First-principles data

Zr₆CoZn₅ (Immm, no. 71) by r2SCAN → free-carrier plasma frequency 2.33 eV, √⟨v_F²⟩ 2.66 ×10⁵ m/s, resistivity–mean free path product (ρλ) 25.4 ×10⁻¹⁶ Ω m², minimum plasma energy ħω_p 2.12 eV, largest intraband plasma frequency 2.46 eV, resistivity × MFP along the best axis 22.5 ×10⁻¹⁶ Ω m²
Mg₄InGa₂ (P1, no. 1) by r2SCAN → NN Mg–Ga separation 2.71 Å, distance between nearest gallium atoms 2.76 Å, NN Mg–In separation 2.85 Å
Sr₂ZnF₆ (P2₁/c, no. 14) by r2SCAN → magnitude of CQ(Zn) 8.05 MHz, highest Zn NQR frequency 2.15 MHz
C₁₃H₁₀ClNO (P1̄, no. 2) by r²SCAN+rVV10 → electron effective mass m* 6.20 m₀
GaBF₄ (I4̄2m, no. 121) by r2SCAN → 2p-projected electron count per F site in the occupied bands 5.5, fluorine 2p band centre (filled states only, valence band top at zero) -4.13 eV
A15 Zr₃Sn by r2SCAN → free-carrier plasma frequency 3.56 eV, √⟨v_F²⟩ 3.31 ×10⁵ m/s, resistivity–mean free path product (ρλ) 13.6 ×10⁻¹⁶ Ω m², charge-current spin polarization Pj 19 %
V₂NiAu (P4/mmm, no. 123) by r2SCAN (remark: metallic, and in good metals electrons carry most of the heat) → K/μ 2.34, longitudinal sound velocity vL 4.85 km s⁻¹, transverse acoustic velocity 2.53 km s⁻¹, mean acoustic wave velocity 2.83 km s⁻¹, Debye characteristic temperature 353 K, minimum lattice thermal conductivity 0.97 W m-1 K-1
VGaAl (Cmmm, no. 65) by r2SCAN → interband part of Im ε(ω) at a photon energy of 0.5 eV 55, interband part of Im ε(ω) at a photon energy of 0.75 eV 50, interband part of Im ε(ω) at a photon energy of 1 eV 30, interband part of Im ε(ω) at a photon energy of 1.25 eV 22, interband part of Im ε(ω) at a photon energy of 1.5 eV 22, interband part of Im ε(ω) at a photon energy of 2 eV 22